Calculations on interstitial Ti (Ti_i) in zinc-blende cadmium sulphide (F-43m, No. 216) with r2SCAN with HSE06 band edges (remark: a lower state may be missing; an unsure finite-size correction; such peaks were too low in GaN) yield an emission peak if radiative (hole capture at charge +2) of 0.52 eV. With r2SCAN with HSE06 band edges, we obtain for a Br-on-N substitution (BrN) in α-silicon nitride (at the 6c position, 3 × Si at ⟨d⟩ = 1.73 Å) (remark: such peaks were too low in GaN) an emission peak if radiative (hole capture at charge -1) of 2.62 eV. With r2SCAN with HSE06 band edges, we obtain for interstitial B (B_i) in triclinic HZO (P-1, No. 2) (alloy with ordered site occupancies) (remark: a lower state may be missing; such peaks were too low in GaN) an emission peak if radiative (hole capture at charge +1) of 1.73 eV. Calculations on an Ag-on-Zr substitution (AgZr) in monoclinic zirconium dioxide (P21/c, No. 14) with r2SCAN with HSE06 band edges (remark: such peaks were too low in GaN) yield an emission peak if radiative (electron capture at charge -1) of 1.91 eV. With r2SCAN+rVV10 with HSE06 band edges, we obtain for Re on B's site in h-BN (P63/mmc) (remark: such peaks were too low in GaN) an emission peak if radiative (electron capture at charge +1) of 2.75 eV. With r2SCAN with HSE06 band edges, we obtain for In on Ti's site in anatase TiO2 (I41/amd) (remark: such peaks were too low in GaN; this method missed its lab check on levels) an emission peak if radiative (electron capture at charge 0) of 1.71 eV. Calculations on interstitial As in zinc-blende GeSi (F-43m) with r2SCAN with HSE06 band edges (remark: a lower state may be missing; such peaks were too low in GaN) yield an emission peak if radiative (electron capture at charge +1) of 0.40 eV. With r2SCAN with HSE06 band edges + a polaron self-interaction correction, we obtain for Mg on Ga's site in α-Ga2O3 (R-3c) (remark: a charge may not be stable; such peaks were too low in GaN; this method missed its lab check on levels) an emission peak if radiative (electron capture at charge 0) of 2.43 eV. Calculations on a Zn-on-W substitution (ZnW) in 2H-tungsten diselenide with r2SCAN+rVV10 with HSE06 band edges (remark: such peaks were too low in GaN) yield an emission peak if radiative (hole capture at charge -2) of 1.07 eV. Calculations on interstitial Mn in diamond cubic Si (Fd-3m) with r2SCAN with HSE06 band edges (remark: a lower state may be missing; such peaks were too low in GaN) yield an emission peak if radiative (hole capture at charge 0) of 0.68 eV. Calculations on interstitial Cr (Cr_i) in B-tantala with r2SCAN with HSE06 band edges (remark: a lower state may be missing; an unsure finite-size correction; such peaks were too low in GaN) yield an emission peak if radiative (electron capture at charge +4) of 2.16 eV. Calculations on interstitial Cu (Cu_i) in α-aluminum oxide with r2SCAN with HSE06 band edges (remark: a lower state may be missing; such peaks were too low in GaN) yield an emission peak if radiative (electron capture at charge +2) of 3.82 eV. Calculations on a P-on-O substitution (PO) in sinoite (disilicon dinitride oxide) with r2SCAN with HSE06 band edges (remark: such peaks were too low in GaN; this method missed its lab check on levels) yield an emission peak if radiative (electron capture at charge 0) of 2.58 eV. With r2SCAN with HSE06 band edges, we obtain for interstitial Au in ZnInGaO4 (R3m) (remark: a lower state may be missing; the guest may have taken a host atom's site; an unsure finite-size correction; such peaks were too low in GaN) an emission peak if radiative (electron capture at charge +3) of 0.65 eV. With r2SCAN+rVV10 with HSE06 band edges, we obtain for a Re-on-Mo substitution (ReMo) in 2H-molybdenum diselenide (P63/mmc, No. 194) (remark: such peaks were too low in GaN) an emission peak if radiative (hole capture at charge 0) of 0.87 eV. Calculations on a B-on-O substitution (BO) in bixbyite indium(III) oxide with r2SCAN with HSE06 band edges (remark: an unsure finite-size correction; a charge may not be stable; such peaks were too low in GaN) yield an emission peak if radiative (hole capture at charge +4) of 1.19 eV. Calculations on a La-on-B substitution (LaB) in cubic boron arsenide with r2SCAN with HSE06 band edges (remark: not converged with the cell's size; such peaks were too low in GaN) yield an emission peak if radiative (electron capture at charge +1) of 1.24 eV. With r2SCAN with HSE06 band edges, we obtain for an Ag-on-Hf substitution (AgHf) in ferroelectric orthorhombic hafnia (remark: such peaks were too low in GaN) an emission peak if radiative (electron capture at charge -2) of 2.11 eV. Calculations on Ag on C's site in 3C-SiC (F-43m) with r2SCAN with HSE06 band edges (remark: an unsure finite-size correction; such peaks were too low in GaN) yield an emission peak if radiative (hole capture at charge +2) of 0.76 eV. Calculations on interstitial Ni (Ni_i) in aluminum nitride with r2SCAN with HSE06 band edges (remark: a lower state may be missing; such peaks were too low in GaN) yield an emission peak if radiative (electron capture at charge +1) of 2.05 eV. Calculations on K on In's site in InAl7N8 (Cm) (an ordered alloy) with r2SCAN with HSE06 band edges + a polaron self-interaction correction (remark: such peaks were too low in GaN) yield an emission peak if radiative (electron capture at charge -1) of 1.13 eV. Calculations on interstitial N in zinc-blende GaP (F-43m) with r2SCAN with HSE06 band edges (remark: a lower state may be missing; such peaks were too low in GaN) yield an emission peak if radiative (hole capture at charge -1) of 1.05 eV. Calculations on a Ga-on-Mo substitution (GaMo) in rhombohedral molybdenum disulphide with r2SCAN+rVV10 with HSE06 band edges (remark: such peaks were too low in GaN; this method missed its lab check on levels) yield an emission peak if radiative (electron capture at charge 0) of 0.95 eV. With r2SCAN with HSE06 band edges + a polaron self-interaction correction, we obtain for a Zr-on-Al substitution (ZrAl) in aluminum arsenide (remark: such peaks were too low in GaN; this method missed its lab check on levels) an emission peak if radiative (hole capture at charge 0) of 1.33 eV. Calculations on interstitial Ru (Ru_i) in hexagonal lanthana with r2SCAN with HSE06 band edges (remark: a lower state may be missing; such peaks were too low in GaN) yield an emission peak if radiative (hole capture at charge +1) of 2.02 eV. Calculations on interstitial W (W_i) in gallium nitride with r2SCAN with HSE06 band edges (remark: a lower state may be missing; an unsure finite-size correction; a charge may not be stable; such peaks were too low in GaN) yield an emission peak if radiative (electron capture at charge +3) of 0.68 eV. Calculations on Ta on In's site in zinc-blende InP (F-43m) with r2SCAN+rVV10 with HSE06 band edges (remark: such peaks were too low in GaN) yield an emission peak if radiative (electron capture at charge +2) of 0.71 eV. With r2SCAN with HSE06 band edges, we obtain for a Ge-on-Sc substitution (GeSc) in cubic scandia (Ia-3, No. 206) (site 8a, first coordination shell 6 × O, average site–O distance 2.12 Å) (remark: such peaks were too low in GaN; this method missed its lab check on levels) an emission peak if radiative (hole capture at charge -1) of 2.28 eV. With r2SCAN with HSE06 band edges, we obtain for interstitial C (C_i) in LiNbO3-type lithium tantalate (remark: a lower state may be missing; such peaks were too low in GaN) an emission peak if radiative (hole capture at charge +2) of 1.22 eV. With r2SCAN with HSE06 band edges, we obtain for a F-on-O substitution (FO) in rhombohedral BTO (remark: such peaks were too low in GaN; this method missed its lab check on levels) an emission peak if radiative (hole capture at charge 0) of 2.88 eV. Calculations on interstitial Ti (Ti_i) in cubic In4AsP3 (P-43m, No. 215) (alloy with ordered site occupancies) with r2SCAN+rVV10 with HSE06 band edges (remark: a lower state may be missing; a charge may not be stable; such peaks were too low in GaN) yield an emission peak if radiative (electron capture at charge +3) of 0.52 eV. With r2SCAN+rVV10 with HSE06 band edges, we obtain for interstitial Ti (Ti_i) in wurtzite cadmium selenide (remark: a lower state may be missing; an unsure finite-size correction; such peaks were too low in GaN) an emission peak if radiative (electron capture at charge +3) of 0.85 eV.